First-principles data

wolframite indium tantalate [P2/c], neutral In monovacancy (V_In), 24-atom supercell / DFT (PBEsol) / total spin moment m_s of the cell 3 Bohr magnetons / maximum atom-resolved spin moment 0.536 Bohr magnetons
Ge2SiN4 [P21/m] / PET-MAD-S 1.6+D3(BJ) (machine-learned potential) / atomic volume 11.5 A^3/atom